DFT results

MgZn3Si2S8 (R-3m, #166) / DFT-PBEsol / volume: 17.8 Å³/atom
HfTiMoZn (P4mm) / DFT-PBEsol / volume: 16.5 Å³/atom
ScWB2 (Amm2, #38) / DFT (LDA) / volume: 10.9 Å³/atom
CuAgCdSnS4 (I-4, #82) / PET-MAD-S 1.6 (machine-learned potential) / volume: 22.8 Å³/atom
Hf8Co2MgAg (I4/mmm, #139) / PET-OMat-S (machine-learned potential) / volume: 19.6 Å³/atom
In4AlGaAs4Sb2 (P1) / DFT-HSE06 / volume: 28.5 Å³/atom
RuLiZn2 (P4/mmm) / DFT-PBEsol / volume: 13.0 Å³/atom
Ga3NSbAs (Cc, #9) / DFT-PBEsol / volume: 19.8 Å³/atom